Compound; Space group; Method; Result
orthorhombic LiPaS4V; Imma, orthorhombic; r2SCAN; total magnetic moment per atom 0.00 μB per atom
monoclinic FO3SeTm; P21/c, monoclinic; r2SCAN; energy separation between the two highest valence bands 0.00 eV